- a Ge vacancy near the interface of SiO2 on Si0.5Ge0.5(001) strained to Si, 3.3 Å into the Si0.5Ge0.5 from interface 2, at a site bonded to 2 Ge + 2 Si: HSE06 (remark: one site in one model; this method missed its lab check) isotropic 29Si hyperfine parameter at the most spin-polarized atom in charge state +1 -191.5 MHz